First-principles data

monoclinic CaV₂O₆ [C2/m] by a search for surface states (r2SCAN) => calculated band gap of the surface at the semilocal level 2.80 eV
zincblende BP [F4̄3m] by a search for surface states (r2SCAN) => calculated band gap of the surface at the semilocal level 0.60 eV